Computed values

Q: What does transition-state theory on RPBE//r2SCAN+rVV10 give for the etch step (*Ge)GeH2F → *GeH + GeHF(g) (GeHF leaving) on hydrogen-terminated germanium (111) with one Ge-H bond per top-layer atom (1.25 nm² cell) (remark: r2SCAN+rVV10 missed its lab check on barriers)?
A: The log10 of the barrier-crossing rate constant in s⁻¹ at 25 °C is -11.9, the log10 of the barrier-crossing rate constant in s⁻¹ at 250 °C is -1.2 and the log10 of the barrier-crossing rate constant in s⁻¹ at 600 °C is 4.5.

Task: estimate the transition-state theory on HSE06-D3(BJ)//r2SCAN+rVV10 result for the reaction Si-N-H* + TaCl5 → Si-N-TaCl4* + HCl (next cycle's ligand exchange; following N-H* + SiCl4 → N-SiCl3* + HCl and then N-SiCl3* + NH3 → N-SiCl2(NH2)* + HCl and then N-SiCl2(NH2)* + NH3 → N-SiCl(NH2)2* + HCl and then N-SiCl(NH2)2* + NH3 → N-Si(NH2)3* + HCl; the grafted Si is bonded to one NH of the surface) on β-Si3N4(0001) terminated with 6.0 NH2 and 6.0 NH groups per nm² (1.50 nm² cell) (remark: r2SCAN+rVV10 missed its lab check on barriers; a higher saddle may lie on the way; the products lie above the transition state).
Answer: base-10 logarithm of the forward reaction rate constant (s⁻¹) from the adsorbed complex at 100 °C -1.6, base-10 logarithm of the forward reaction rate constant (s⁻¹) from the adsorbed complex at 200 °C 1.4, base-10 logarithm of the forward reaction rate constant (s⁻¹) from the adsorbed complex at 300 °C 3.3 and base-10 logarithm of the forward reaction rate constant (s⁻¹) from the adsorbed complex at 400 °C 4.6

Task: estimate the transition-state theory on r2SCAN+rVV10 result for the etch step (*O)3Si(OH) + HCl(g) + H2O(g) → (*O)3SiCl + H2O(g) + H2O(g) (HCl replacing OH, with H2O as the proton's relay) on amorphous SiO2 surface with 4.1 OH nm⁻² (at a site where one Si atom starts bonded to O at 1.59, O at 1.61, O at 1.64, O at 1.65 Å, 1.45 nm² cell) (remark: this method missed its lab check on barriers; a higher saddle may lie on the way; one patch of a glass that a learned potential made; one site of one small amorphous model; the products lie above the transition state; the saddle covers only a later part of the step; the surface is metastable, as it has a lower form).
Answer: log10 of the surface reaction rate constant in s⁻¹ at 25 °C, from the adsorbed state -8.2, log10 of the surface reaction rate constant in s⁻¹ at 250 °C, from the adsorbed state 0.5 and log10 of the surface reaction rate constant in s⁻¹ at 600 °C, from the adsorbed state 5.1